Simulation summary

Compound & Space group & System & Functional & Result \\
\hline
Ge$_{2}$InSbTe$_{5}$ & P3m1 & - & rVV10 & density of states within about 0.2 eV of the Fermi energy 0.345 states/eV per atom \\
BTaC$_{2}$ & P3m1 & - & r²SCAN & density of states within about 0.2 eV of the Fermi energy 0.424 states/eV per atom \\
PtPd$_{3}$Ni$_{2}$Si$_{3}$ & Amm2 & uniaxially strained by -2% along [001] & PBEsol & density of states within about 0.2 eV of the Fermi energy 0.219 states/eV per atom; E(ε) − E(0) 2.725 meV/atom; uniaxial stress (+ tensile, − compressive) -3.056 GPa \\
MoSiC2 & P3m1 & - & PBE & density of states within about 0.2 eV of the Fermi energy 0.449 states/eV per atom \\
HfCoNiSi$_{2}$ & I$\bar{4}$m2 & (001) biaxial strain, ε = +2.4% & PBEsol & density of states within about 0.2 eV of the Fermi energy 0.825 states/eV per atom; E(ε) − E(0) 11.03 meV/atom; half-trace of the in-plane stress tensor (compression negative) 5.300 GPa \\
MnVSb2 & P-3m1 & - & LDA & density of states within about 0.2 eV of the Fermi energy 1.032 states/eV per atom; ⟨v$_{F}$⟩ 1.922 10⁵ m/s; near-E$_{F}$ spin polarization 19.82 %; maximum site-projected spin moment 2.810 μB \\
WMoGe$_{2}$Si$_{2}$ & P4mm & uniaxially strained by -0.5% along [110] & PBE & density of states within about 0.2 eV of the Fermi energy 0.162 states/eV per atom; E(ε) − E(0) 0.461 meV/atom; uniaxial stress (+ tensile, − compressive) -1.969 GPa \\
Ag$_{2}$Y & Fd$\bar{3}$m & - & PBE & density of states within about 0.2 eV of the Fermi energy 0.852 states/eV per atom \\
MnFeB8 & C2/m & - & PBE & density of states within about 0.2 eV of the Fermi energy 0.128 states/eV per atom; near-E$_{F}$ spin polarization -24.39 %; maximum site-projected spin moment 0.525 μB \\
NiCu2Zn & P4/mmm & +2% biaxial strain in the (001) plane, other dimensions held & RPBE & density of states within about 0.2 eV of the Fermi energy 0.317 states/eV per atom; ⟨v$_{F}$⟩ 5.959 10⁵ m/s; E(ε) − E(0) 8.124 meV/atom; half-trace of the in-plane stress tensor (compression negative) 5.034 GPa \\
Mo$_{3}$GeSi$_{5}$ & Cm & - & PBE & density of states within about 0.2 eV of the Fermi energy 0.096 states/eV per atom \\
PtPdSi$_{2}$ & Pmn2$_{1}$ & - & PBE & density of states within about 0.2 eV of the Fermi energy 0.230 states/eV per atom \\